Task: estimate the ωB97M-V//ωB97X-D3(BJ) result for the gas-phase dissociation BMe3(NH3)⁺ → BMe3⁺ + NH3 (remark: not checked against measurements).
Answer: ΔE_diss(0 K) 1.86 eV

Task: estimate the ωB97M-V//ωB97X-D3(BJ) result for the gas-phase dissociation IrCp(CO)(N2)⁻ (in loosely held pieces) → Ir(CO)(N2)⁻ + Cp (remark: not checked against measurements; far from the other functionals).
Answer: ΔE_diss(0 K) 2.63 eV